At the ωB97X-D3(BJ) level, gaseous MnEt(CO)4⁻ (doublet, rearranged, anion of: tetracarbonyl(ethyl)manganese) shows a q_Hirshfeld(Mn) of -0.09 e and a Mn Hirshfeld spin population of 0.64.